Simulation summary

We ran r2SCAN on Mg2Hg5S7 in R3m and found that its average volume per atom is 25 Å³/atom. We ran PBEsol on orthorhombic ordered In0.25Al0.75P0.25As0.75 in Pmm2 (remark: doubtful) and found that its mean electronic dielectric constant ε_∞ is 10.14 and its direction-averaged n(0) is 3.184.